Simulation summary

formula  space group  case  theory  remark  result
Zr  P6$_3$/mmc  Pd replacing Zr at the I$_2$ fault, (0001) plane,  r2SCAN meta-GGA  not checked against measurements  segregation energy (on the site nearest the fault plane, negative if bound) -0.005 eV; segregation energy (on the lowest site near the fault, negative if bound) -0.216 eV
HfO2/SiO2 on Si0.5Ge0.5(001) strained to Si  -  Ge atom (bonded to 2 Si at 2.33 to 2.37 Å and 2 Ge at 2.39 to 2.42 Å; 1.9 Å into the Si0.5Ge0.5 from the Si0.5Ge0.5/SiO2 interface at the channel's lower face) in a stack  PBEsol ΔSCF on HSE06 geometries  atoms' shifts narrowly missed their lab check; one small model of the interface; the alloy is an ordered stand-in  core-level Ge 2p binding-energy shift (relative to the mean line inside the Si0.5Ge0.5) -0.16 eV; initial-state part of the Ge 2p shift (relative to the mean line inside the Si0.5Ge0.5) -0.19 eV; final-state (screening) part of the Ge 2p shift (relative to the mean line inside the Si0.5Ge0.5) 0.03 eV
free-standing ZrO$_2$ slab (parent phase: polar orthorhombic Pca21, orientation: (111), cation layers: 5)  -  polar along c, each face carrying 3 H$_2$O per 46 Å² cell, with 1 H⁺ fewer on the positive face and 1 more on the negative face  one-shot HSE06 on r2SCAN+rVV10 orbitals and geometries  not checked against measurements; sensitive to the arrangement of H; the k-mesh can miss a band edge  electron affinity (from the bulk band edge, polarization's positive face) 0.96 eV; electron affinity (from the bulk band edge, polarization's negative face) 1.38 eV
amorphous TiO$_2$ film surface with an areal OH density of 4.1/nm²  -  reaction O-H* + Mo(cht)(CO)3 → O-Mo(CO)3(cht·H)* (Mo(cht)(CO)3 = tricarbonyl(cycloheptatriene)molybdenum), lateral cell area: 1.46 nm²  optB88-vdW//r2SCAN+rVV10  not checked against measurements; one patch of a glass that a learned potential made  reaction energy (from the separated reactants to the adsorbed products) -1.09 eV
amorphous SiO$_2$ surface model (OH coverage = 4.1 nm⁻²)  -  band of the Si-O stretch of OH bonded to Si (mixed with the bend of OH bonded to Si; one mode per cell) at the reacting site after the step O-H* + Si(nPr)Cl3 → O-Si(nPr)Cl2* + HCl, lateral cell size 1.5 nm²  DFT (PBEsol)  one small patch, and a learned potential made the glass; the product may have lower forms  mean length of the stretching bonds 1.637 Å
OH/H-terminated Si(100)-(2×1) (one of each per dimer, all OH on the same side of the dimer row)  -  C atom (in C6H10; bonded to 2 C, and to Si of the surface; one of 2 alike) of reacted 3-hexyne (inserted into a surface Si-Si bond), surface coverage 0.85 nm⁻²  r2SCAN on r2SCAN+rVV10 geometries  other products may be lower  Bader charge of C (ground state) -0.64 e; Bader charge of C (with the core hole, counting its charge) -1.46 e; adsorbate's gain of Bader electrons with the core hole (which overstates the charge transfer) 0.43; range of the initial-state C 1s shifts over the like atoms (highest less lowest) 0.06 eV
amorphous InGaZnO$_4$ (a-InGaZnO$_4$)  -  O atom (neighbours Ga at 1.90 Å (which has 4 O), Ga at 2.06 Å (5 O), In at 2.32 Å (5 O), In at 2.32 Å (5 O); 2.76 Å from the defect) at an O vacancy holding one H (charge +1; as H on metal; the missing O was bonded to 3 In and 1 Zn; nearest metals Zn at 1.8 Å, In at 2.1 Å, In at 2.4 Å, In at 2.5 Å and Ga at 3.6 Å)  LAK on r2SCAN geometries  such values missed their lab check; a learned potential made the glass  quadrupole coupling C_Q of ¹⁷O 2.42 MHz; field-gradient asymmetry η 0.47
the gas-phase dissociative electron attachment e⁻ + SiCl3Br → SiCl2Br + Cl⁻  -  -  PBE0-D3(BJ)//ωB97X-D3(BJ)  not checked against measurements  thermochemical threshold energy at 0 K 0.97 eV
Cu(100) with 1.0 I per nm² on its terrace  -  etch step *Cu + *I → CuI(g) (the Cu is an adatom, and takes I from the terrace), 1.01 nm² cell  r2SCAN+rVV10  -  Bader charge of the reacting I atom at the transition state -0.36 e
adsorbate-free Cu$_2$O(111)  -  ordered monolayer of the thiol C6HF5S (R-SH → RS* + H*, R = pentafluorophenyl, H* on a surface anion)  BEEF-vdW on rev-vdW-DF2 geometries  this kind of calculation missed its lab check; a non-stoichiometric surface may be more stable; at one density or more, the molecules pull a cation off the surface, and may etch it; at one density or more, includes a rearrangement of the surface  packing density with the lowest energy per molecule (out of 2.15 and 3.23) 2.15 molecules/nm²
HfSi2  Cmcm  off-center O on Hf's site  r2SCAN + defect scattering theory  not checked against measurements  residual resistivity in the dilute limit (averaged over directions) 101 μΩ cm per at.%; residual resistivity in the dilute limit (along a) 74.0 μΩ cm per at.%; residual resistivity in the dilute limit (along b) 171 μΩ cm per at.%; residual resistivity in the dilute limit (along c) 57.1 μΩ cm per at.%
the gas-phase ligand exchange Ir(MeCp)(chd) + Al(CH3)3 → Ir(CH3)(chd) + Al(MeCp)(CH3)2  -  chd: 1,3-cyclohexadiene  ωB97X-D3(BJ)  -  reaction entropy at 298 K and 1 bar 17.5 J/(mol K); zero-point contribution to the reaction enthalpy -1.4 kJ/mol
Al(CH$_3$)$_3$F* ⟶ Al(CH$_3$)$_3$* + F* at the Al-terminated (110) facet of γ-phase TiAl  -  -  optB88-vdW//rev-vdW-DF2  this method puts whole depositions too far uphill  reaction energy (each species adsorbed separately) 0.25 eV
Zr_Mo-V_S defect pair in a free-standing 2H-MoS$_2$ monolayer  -  -  rev-vdW-DF2  -  most stable charge with Fermi level in mid gap -1 e
sapphire (Al$_2$O$_3$)  -  $\mathrm{Pt_{Al}}$  DD-RSH-CAM  -  emission width at 300 K (hole capture at charge 0) 0.90 eV
RuTi  Pm$\bar{3}$m  vacancy-mediated migration of Mo, substituting for Ti, as a complex with a vacant Ti site  RPBE on r2SCAN geometries  not checked against measurements; activation energies built on it missed their lab check  migration barrier (in all three dimensions) 2.98 eV; top of the highest hop in which the guest moves (above the lowest guest-vacancy pair) 2.98 eV
aqueous-phase W–O bond scission via O-attack of NH$_2$OH on the WO$_3$ model cluster WO$_2$(OH)-OWO$_2$OH  -  extra explicit H2O: 3, etchant: 1 mol/L, path: alternative to lowest found, mechanism: metal binds incoming group first  LC-ωPBE-D3(BJ)/SMD//B3LYP-D4  this method missed its lab check; the metal has fewer neighbors than in many solids, so may react far more easily than its film; the metal may hold too few waters; ωB97M-V's barriers on metals are below measured ones; forms with a further bridge, which can be much lower, were left out  Gibbs energy barrier at 25 °C (largest rise from the reactants or any minimum reached first) 79.8 kJ/mol
wurtzite-structure AlN with 4.17% of its cation sites occupied by B  -  (0001) film, 0% biaxial strain, one Al$_{46}$B$_2$N$_{48}$ SQS  r2SCAN+rVV10  not checked against measurements  lattice constant a 3.082 Å; lattice constant c 4.940 Å
bare Mo(110)  -  reaction [O]* + Mo(NtBu)2(NMe2)2 → NMe2* + [O]Mo(NtBu)2(NMe2) (Mo(NtBu)2(NMe2)2 = bis(tert-butylimido)bis(dimethylamido)molybdenum) at a full inhibitor layer of acetic acid (bound by AcOH → C2H3O* + O* + ½ H2; 3.9 per nm²), 1.54 nm² cell, gas at 10 Pa  transition-state theory on rev-vdW-DF2//r2SCAN+rVV10  not checked against measurements; no saddle was found; the products lie above the transition state; with estimated vibrations  log10 of the net rate per site in s⁻¹, ignoring competing reactions (150 °C) -29.2; log10 of the net rate per site in s⁻¹, ignoring competing reactions (250 °C) -23.2; log10 of the net rate per site in s⁻¹, ignoring competing reactions (350 °C) -19.1
Ag  Fm$\bar{3}$m  edge dislocations with b = 1/2⟨110⟩, b = 1/2⟨110⟩, line direction ⟨112⟩, slip plane (111), periodic dislocation dipole, core separation 25 Å  RPBE on PBEsol geometries  not checked against measurements  line energy (core and elastic parts) 0.328 eV/Å
OH-terminated 4H-SiC(0001) (one OH per surface Si atom)  -  etch step (*C)3Si(OH) + HF(g) + HF(g) → (*C)2SiF(OH) + *CH + HF(g) (HF breaking the Si-C back bond, with a second HF as the proton's relay), periodic slab with a lateral area of 0.98 nm²  HSE06-D3(BJ)//r2SCAN+rVV10 with a ωB97M-V cluster correction  r2SCAN+rVV10 missed its lab check on barriers; on the hexagonally stacked one of this polytype's two terraces  activation barrier (from the adsorbed state) 3.57 eV; transition-state energy (relative to the separated reactants) 2.59 eV; reverse barrier (from the adsorbed products) 1.41 eV
β-Ga$_2$O$_3$  C2/m  $\mathrm{V_{Ga}}$, Ga site with 4 O ligands, mean bond length 1.84 Å, net spin moment 1 μB when the charge is -2 and 0 μB when it is -3, metastable geometry at charge -3  DD-r2SCAN  one charge is never the lowest (negative U); an unsure charge correction; the host also self-traps holes; such values missed their lab check  emission width at 0 K (hole capture at charge -3) 0.59 eV
clean Si(001)-(2×1) surface  -  reaction SiH3Cl(g) → SiH2Cl* + H* (dissociative adsorption; SiH2Cl goes to the Ge atom and H to the Si atom) at neighbouring atoms of two dimers in one row (bare Si and bare Ge), 2.36 nm² slab cell  transition-state theory on HSE06-D3(BJ)//r2SCAN+rVV10  r2SCAN+rVV10 missed its lab check on barriers; a state with two lone dangling bonds may have a lower, spin-polarized form  log10 of the rate constant of crossing the barrier in s⁻¹ (from the adsorbed state, 800 °C) 9.2; log10 of the rate constant of crossing the barrier in s⁻¹ (from the adsorbed state, 1000 °C) 9.6
cubic Y2O3  Ia-3  B migration by the interstitial mechanism, path: the lowest for long-range travel, charge +3  r2SCAN meta-GGA  a rival form or path lies close; not checked against measurements  migration barrier at a hydrostatic volume change of -1.5% 2.201 eV; migration barrier at a hydrostatic volume change of +1.5% 2.293 eV; migration barrier at -2% biaxial strain in the (001) plane in the most favourable orientation 2.080 eV; migration barrier at +2% biaxial strain in the (001) plane in the most favourable orientation 2.092 eV; migration barrier at -1% strain under uniaxial stress along [110] in the most favourable orientation 2.187 eV; migration barrier at +1% strain under uniaxial stress along [110] in the most favourable orientation 2.249 eV